Simulation summary

We ran rSCAN on ordered Si0.5Sn0.5 in #221 (remark: doubtful) and found that its density of electronic states g(E) within roughly 0.2 eV on either side of the Fermi level is 0.494 states/eV per atom. We ran PBEsol on PtSn4 intermetallic in #68 (under uniaxial strain of -1.5% in the [001] direction) (remark: doubtful: the k-mesh, or the interpolation on it, may be too coarse) and found that its energy relative to the unstrained structure is 1.427 meV atom⁻¹ and its axial stress under uniaxial loading (tensile positive) is -1.483 GPa. When Pd3AgSn intermetallic in #160 is calculated with PBE, the calculated Eg is 0.00 eV. We ran PBE on Pt3Ge3BC in #38 and found that its calculated density is 9.149 g cm⁻³, its average nearest-neighbor distance ⟨dNN⟩ is 2.187 angstrom, its unit cell dimension a is 2.785 angstrom, its lattice parameter b is 6.802 angstrom, its c is 15.82 angstrom and its avg. 1NN shell distance (Ge site) is 3.023 angstrom. When strontium titanium ruthenium oxide (Sr3Ti2RuO9) in #123 is calculated with LDA (remark: doubtful: it includes the strain energy of another functional's geometry), the formation energy from the elements is -3.14 eV per atom. We ran PBEsol on KMgHBr2 in #47 and found that its orientationally averaged effective hole mass (harmonic average) is 1.484 mₑ, its polycrystalline shear modulus in the Voigt-Reuss-Hill approximation is 17.46 GPa, its E_VRH is 43.76 GPa, its Poisson's ratio νH in the Hill approximation is 0.253 and its longitudinal sound speed in the polycrystalline material is 4.018 km s⁻¹. We ran SevenNet-0 (machine-learned potential) on Ba3NbTi2O9 in P4/mmm and found that its volume is 13.6 Å³ per atom. When L10 FePd in P4/mmm (at 2.5 GPa) is calculated with PBEsol, the volume is 13.0 Å³ per atom. We ran RPBE on Ga2AsBi in #115 and found that its calculated Eg is 0.00 eV. We ran PBEsol on diaspore (HAlO2) and found that its orientationally averaged effective hole mass (harmonic average) is 2.062 mₑ. When V3WC4 in Pm-3m is calculated with MACE-MPA-0 (machine-learned potential), the polycrystalline shear modulus in the Voigt-Reuss-Hill approximation is 171.9 GPa, the E_VRH is 444.9 GPa, the elastic stiffness constant C11 is 699.4 GPa, the elastic stiffness constant C12 is 190.9 GPa and the elastic stiffness constant C44 is 131.6 GPa. When rock-salt lanthanum monotelluride is calculated with PET-MAD-S 1.6 (machine-learned potential) (remark: without LO-TO splitting), the highest optical phonon frequency at Γ is 144 cm⁻¹. We ran PBEsol on SnC3O8 in #12 and found that its volume is 9.4 Å³ per atom. We ran PBE on ordered W0.5Mo0.5N in #156 (under uniaxial strain of +3.6% in the [11-20] direction) and found that its volume is 10.4 Å³ per atom. We ran PBEsol on hafnium silicate (HfSiO4) in #186 (lattice fixed to that of GeSiO4) and found that its average nearest-neighbor distance ⟨dNN⟩ is 1.571 angstrom and its avg. NN distance at the Hf site (4 neighbors) is 1.804 angstrom. We ran PBE on Sn2GeSi in Pm (-3% uniaxial strain along [001]) and found that its volume is 28.2 Å³ per atom. We ran PBEsol on monoclinic InGaO3 in C2/m (-1.6% biaxial strain in the (001) plane) and found that its distance from O to its farthest first-shell neighbor is 1.868 angstrom and its strain along the (001) plane normal is 1.208 %. When In3PAsSb in #44 (-0.75% biaxial strain parallel to (001)) is calculated with TPSS, the energy relative to the unstrained structure is 0.919 meV atom⁻¹ and the average of the two in-plane principal stresses (tension taken as positive) is -0.515 GPa. When B2 CoFe (under 1.5 GPa) is calculated with LDA (remark: without LO-TO splitting), the highest optical phonon frequency at Γ is 239 cm⁻¹. When Co5Pt3Ni2 in P4/mmm is calculated with rSCAN, the density of electronic states g(E) within roughly 0.2 eV on either side of the Fermi level is 0.976 states/eV per atom, the spin polarization around the Fermi energy is -68.63 % and the maximum site-projected spin moment is 2.069 μB. When RuVO3 in R3c is calculated with SevenNet-0 (machine-learned potential) (remark: not the ground state; doubtful: it relaxed to a cell whose proportions differ from the given one's by over 8%), the polycrystalline shear modulus in the Voigt-Reuss-Hill approximation is 40.14 GPa, the E_VRH is 112.8 GPa, the elastic stiffness constant C11 is 239.0 GPa, the elastic stiffness constant C12 is 168.8 GPa, the elastic stiffness constant C13 is 181.8 GPa and the elastic stiffness constant C33 is 250.4 GPa. When Hf2GeSiO8 in Cmm2 is calculated with r2SCAN, the orientationally averaged effective hole mass (harmonic average) is 2.025 mₑ. When a two-dimensional (2D) nanosheet of tantalum tin selenide (TaSnSe4) is calculated with PBEsol, the average nearest-neighbor distance ⟨dNN⟩ is 2.607 angstrom, the distance between the outermost atomic planes is 3.123 angstrom, the unit cell dimension a is 3.614 angstrom, the lattice parameter b is 6.717 angstrom and the avg. NN distance at the Ta site (6 neighbors) is 2.589 angstrom. When ordered Ta0.25Nb0.75Co2 in #115 is calculated with MACE-MPA-0 (machine-learned potential) (remark: without LO-TO splitting), the highest optical phonon frequency at Γ is 319 cm⁻¹.